DFT results

O<sub>5</sub>Ra<sub>3</sub>SSr<sub>3</sub> (space group Cm)
functional: DFT (PBEsol)
ε<sub>s</sub>: 21

CdH<sub>6</sub>RuSr (space group Cm)
functional: r2SCAN meta-GGA
ε<sub>s</sub>: 14